{"compound": "BaSrPd2P2", "space_group": "P-3m1", "method": "PET-OMat-S (machine-learned potential)", "remark": "without LO-TO splitting", "highest optical phonon frequency at Γ [cm^-1]": 274}